Within HSE06 (relaxed in HSE06), oxygen interstitial (O_i) in amorphous Ga-Zn oxide with Ga:Zn = 1:2 (remark: a learned potential made the glass; not checked against measurements, and a related check on crystals missed) is found to have a spread (standard deviation) of the effective U across sites of 0.45 eV.
Within HSE06 (relaxed in HSE06), nitrogen substituting for oxygen in amorphous gallium zinc oxide with Ga:Zn = 5:1 (remark: a learned potential made the glass; not checked against measurements, and a related check on crystals missed) is found to have a spread (standard deviation) of the effective U across sites of 0.49 eV.